Computed values

Crystal, Symmetry, Method, "Electrons per atom (filled shells, Ga 4s)", "Band centre from the Fermi level (filled shells, Ga 4s) [eV]", "Electrons per atom (filled shells, Ga 4p)", "Band centre from the Fermi level (filled shells, Ga 4p) [eV]"
AgInGa11, C2/m, r²SCAN, 1.2, -5.55, 1.9, -4.12